[r²SCAN+rVV10] trigonal WMo2O8 (P-3m1): formation energy = -2.1 eV per atom
[r²SCAN] Sc4RuRh2Sn (R-3m), neutral Sc vacancy (11-fold site), 32-atom cell, from the pure elements: formation enthalpy = 2.4 eV
[HSE] monoclinic In4GaAs3Sb2 (Cm), neutral indium-site vacancy (VIn) (site 4 of 4), 30-atom host supercell, chemical potentials taken from the elemental phases (remark: doubtful: it includes the strain energy of another functional's geometry): formation enthalpy = 3.8 eV
[PET-MAD-S 1.6 (machine-learned potential)] monoclinic Ca2Pd6Sb (C2/m): arithmetic mean of the Voigt and Reuss shear moduli = 29.83 GPa, Young's modulus E in the Hill approximation = 81.58 GPa, VRH Poisson's ratio = 0.368, longitudinal wave velocity of the polycrystalline aggregate = 4.193 km/s, S-wave velocity of the polycrystalline material = 1.918 km/s, Debye temperature (elastic) = 240.7 K
[optB88-vdW] monoclinic NaTaOCl4 (C2/m): V/N = 22 Å³ per atom
[GGA-PBEsol] In2GaAl2As5 (Imm2), (010) surface, 8.3 Å film: IP = 5.1 eV
[DFT-LDA] hexagonal Ti2MoC2Si (P63mc), neutral carbon-site vacancy (VC) (next to 6 Ti), 48-atom host supercell, chemical potentials taken from the elemental phases (remark: doubtful: it includes the strain energy of another functional's geometry): formation enthalpy = 2.2 eV
[PET-OMat-S (machine-learned potential)] monoclinic Ba2SnSiGe2 (Pc): V/N = 30 Å³ per atom